First-principles data

Compound  Symmetry  Functional  Volume [Å³/atom]
ScLa$_2$Si$_2$  No. 127  r²SCAN+rVV10  25.4